At the PET-OMat-S (machine-learned potential) level, Nb2TiSi2 (P4/mbm) shows an E_f of -0.7 eV per atom.
According to PBEsol, Ga2AgLiSe4 (I-42m) (remark: doubtful) has a static dielectric constant of 11.
At the r2SCAN+SOC level, Sn4Cu2Bi (R-3m) shows a volume per atom of 24 Å³/atom.
At the HSE06 level, anatase-type tin dioxide shows a calculated VBM–CBM gap of 3.3 eV. Measurements on SnO2 (rutile, P42/mnm) find a band gap of 3.62 eV (298 K).
According to HSE06, Mg6Se2TeS3 (P1) has a calculated minimum direct band gap of 3.492 eV.
According to HSE06, Al2CuTi (P4/mmm) (remark: doubtful: it includes the strain energy of another functional's geometry) has an E_f of -0.4 eV per atom.
According to TASK, ordered ZnS0.25Te0.75 (Cm) has a me* of 0.20 mₑ.
According to PBEsol, SnAg2Se2Te (Cmc21) (remark: without LO-TO splitting) has a highest optical phonon frequency at Γ of 233 1/cm.
At the r2SCAN level, Zn3AgRh2 (P4/mmm) shows a ρ0λ along c of 21.45 10⁻¹⁶ Ω m².
According to PET-OMat-S (machine-learned potential), MoHf2 (C2/m) has a volume per atom of 20 Å³/atom.
At the HISS level, BiIn2LaTe4 (P2/m) shows a volume per atom of 36 Å³/atom.
At the PBEsol level, ZnBeGeTe4 (I-4) shows a volume per atom of 28 Å³/atom.
At the optB88-vdW level, VHfB2 (Amm2) shows an E_f of -0.7 eV per atom.
According to SOGGA, AlCuTi (Imma) has a net spin moment of 0.3 μB/atom.
At the mTASK level, ordered LiZn0.5Cd0.5InSe3 (P1) shows a calculated VBM–CBM gap of 2.8 eV.
At the PBEsol level, SnLa2SrO6 (R-3) (-3% uniaxial strain along [11-20]) shows a volume per atom of 15 Å³/atom.
At the PBEsol level, LaPd2In (R-3m) shows an elastic stiffness constant C13 of 57.19 GPa, an elastic stiffness constant C33 of 96.17 GPa, an elastic stiffness constant C44 of 29.40 GPa, a νH of 0.329, a polycrystalline longitudinal elastic wave velocity vl of 3.747 km s⁻¹ and a speed of sound (shear waves, polycrystal) of 1.890 km s⁻¹.
According to r2SCAN, CaBaAsBr (R-3m) has a calculated minimum direct band gap of 2.445 eV.
According to r2SCAN, CrTa5 (P-3m1) has an average DOS within approximately ±0.2 eV of the Fermi level of 1.107 states/eV per atom.
At the r2SCAN level, Sc3As2S (Immm) shows a longest Sc bond length in the first coordination shell of 2.697 angstrom.
According to SG4, ordered K1.5Na0.5Te2O5 (Pm) has a me* of 1.22 mₑ.
At the HSE06 level, PbRhTiLi (F-43m) shows a calculated VBM–CBM gap of 1.4 eV.
According to PBEsol, Ca2SSe (R-3m) (-1.5% biaxial strain in the (0001) plane) has a static dielectric constant of 12.
According to r2SCAN, ordered SrSe0.25Te0.75 (Cmmm) has a lowest zone-center optical phonon frequency (negative if imaginary) of 53.57 1/cm.